Computed values

crystal, system, method, remark, change in electron barrier height at the top interface relative to the stoichiometric interface [eV]
short-circuited Pt(111)/wurtzite Al0.67Sc0.33N(0001)/Pt(111) capacitor, "8 cation planes thick, ordered alloy with zigzag chains of the rarer cation, fcc Pt strained to fit the film, single domain, with In in place of all the outermost cations at its top interface, polarized away from the top interface", RPBE on r²SCAN+rVV10 geometries, not checked against measurements; an interface reacted, 0.57
orthorhombic (Pca2_1) HfO2(111) ferroelectric capacitor with Ru(0001) electrodes at zero bias, "6 cation planes thick, hcp Ru strained to fit the film, abrupt single-domain model, polarization counted from cubic fluorite, with 1/2 H added for each outermost cation at its top interface, polarized toward the top interface", TASK on r²SCAN+rVV10 geometries, not checked against measurements, -0.09